Computed values

Formula; Case; Method; Remark; Result
amorphous Ga-Zn oxide (Ga:Zn = 5:1); O atom (bonded to 3 Ga at 1.83 to 2.05 Å), defect-free, quenched sample 3; LAK on r2SCAN geometries; "such values missed their lab check; a learned potential made the glass"; quadrupole coupling C_Q of ¹⁷O 4.29 MHz
amorphous indium gallium oxide with an atomic In:Ga ratio of 1:2; "O atom (bonded to 1 In and 2 Ga; 2.99 Å from the defect) at an O vacancy holding one H (charge -1; as H on metal; the missing O was bonded to 1 In and 2 Ga; nearest metals Ga at 1.5 Å, In at 1.6 Å, Ga at 2.3 Å, Ga at 3.3 Å and In at 3.4 Å)"; r²SCAN; "such values missed their lab check; a learned potential made the glass; metals trap two of the electrons, and in HSE06 such forms are almost never as stable as charge +1"; "quadrupole coupling C_Q of ¹⁷O -4.45 MHz; field-gradient asymmetry η 0.65"